Simulation summary

compound & symmetry & system & functional & mean distance from Ni to its 12 nearest neighbours [Å] \\
\hline
Mo2NiPt & Pmm2 & 1 + 1 superlattice & r2SCAN & 2.707 \\
NbNiPt & Pmmn & 2 + 2 superlattice & r2SCAN & 2.715 \\